Q: What does r2SCAN+rVV10 give for CsTeSe$_{3}$ (P2$_{1}$/c, no. 14)?
A: The density ρ is 4.92 g/cm3, the formation energy ΔE$_{cp}$ relative to the most competing phases is -19 meV per atom and the energy of cohesion is 2.84 eV atom⁻¹.

Q: What does r²SCAN give for CaPbTe$_{2}$ (P4/mmm, no. 123)?
A: The density ρ is 6.16 g/cm3, the formation energy ΔE$_{cp}$ relative to the most competing phases is 7 meV per atom and the energy of cohesion is 3.57 eV atom⁻¹.

Task: estimate the PBEsol with the coupling to phonons result for Er3Ni2Ga4 (C2/m).
Answer: linear specific heat coefficient 23.41 mJ/(mol K²)

Task: estimate the r²SCAN result for CuAl2-type dimanganese boride (211).
Answer: specific surface energy 2.56 J m⁻²

Q: What does GGA-PBEsol give for TiNbO$_{4}$ (Cmmm, no. 65) (wavelength: 633, thickness: 10)?
A: The CIELAB a* is -2, the b* is -17, the CIE 1976 a,b chroma is 18, the flat-surface absorptance averaged over the solar spectrum is 64 %, the visible light transmission (VLT) at 10 nm film thickness is 94 % and the width of the photon-energy range with indefinite permittivity is 0.28 eV.

Task: estimate the r2SCAN+U, with HSE06's ε∞ result for CaVO2 (R-3m).
Answer: static relative permittivity 9.8

Task: estimate the r²SCAN result for Na$_{5}$Ca$_{2}$ (I4/mmm, no. 139).
Answer: volume per atom 39.3 Å3/atom

Q: What does r²SCAN give for RuPt$_{8}$ (I4/mmm, no. 139)?
A: The density ρ is 20.09 g/cm3, the formation energy ΔE$_{cp}$ relative to the most competing phases is -1 meV per atom, the energy of cohesion is 5.76 eV atom⁻¹ and the DOS(E$_{F}$) is 0.92 per eV per atom.

Q: What does r²SCAN give for HfZr$_{2}$C$_{2}$ (C2/c, no. 15)?
A: The G-modulus is 116 GPa and the elastic modulus is 284 GPa.

Task: estimate the isotropic Eliashberg theory in r2SCAN result for YTiB4 (P6/mmm).
Answer: T$_{c}$ (isotropic Migdal–Eliashberg) 0.0 K

Q: What does GGA-PBEsol give for Ta3Cu2 (I4/mmm)?
A: The 300 K resistivity of 8-nm-wide square nanowires calculated with spin-orbit interaction is 28.4 μΩ·cm.

Task: estimate the r²SCAN result for Hf4Fe4Ge7 (I4/mmm).
Answer: density ρ 10.43 g/cm3, formation energy ΔE$_{cp}$ relative to the most competing phases 10 meV per atom, energy of cohesion 5.19 eV atom⁻¹ and DOS(E$_{F}$) 0.43 per eV per atom

Task: estimate the AMSET without the carriers' screening of phonons (r2SCAN's bands fitted to HSE06's, with spin-orbit coupling) result for In$_{3}$AlP$_{4}$ (I$\bar{4}$2m, no. 121) (temperature: 900, bands: hse06, carriers: holes, doping: 19).
Answer: thermoelectric power from AMSET for 10¹⁹ holes/cm³ at 900 K 502 μV/K, (S²σ)_max for hole doping (AMSET, T = 900 K) 47.7 μW/(cm K²), doping-optimised p-type AMSET power factor along the most favourable axis at 900 K 47.9 μW/(cm K²), p-type power factor anisotropy at 900 K (AMSET, best-axis peak over worst-axis value at the same doping) 1.0 and peak p-type ZT at 900 K with an assumed lattice thermal conductivity 1.69

Task: estimate the r²SCAN result for RuSbS (P21/c).
Answer: clamped-ion permittivity ε$_{∞}$ computed with the r2SCAN functional 18.11

Q: What does r2SCAN, intrinsic part, bands filled at 300 K give for Th$_{3}$Bi$_{2}$As (C2/m, no. 12)?
A: The r²SCAN intrinsic SHC for a spin current polarized along its flow direction is 62 ħ/e S/cm and the spin Hall conductivity σ$_{SH}$ from the r2SCAN meta-GGA is -59 ħ/e S/cm.

Task: estimate the r2SCAN+U result for BiMnO$_{3}$ (bismuth manganite) (C2/c, no. 15).
Answer: MFP above which phonons contribute half of κ$_{L}$ at 300 K from the Boltzmann transport equation with r²SCAN+U 20.3 nm and r2SCAN+U BTE 4ph share of heat-carrying phonon scattering at T = 300 K 13.9 %